| compound | symmetry | theory | remark | alloy formation enthalpy from the C2/m parent compounds Ta$_{2}$ZnBr$_{6}$ and Ta$_{2}$ZnCl$_{6}$ [meV atom⁻¹] |
|---|---|---|---|---|
| Ta2ZnBr5Cl | Cm | vdW-DF2 | doubtful: it includes the strain energy of another functional's geometry | 6.290 |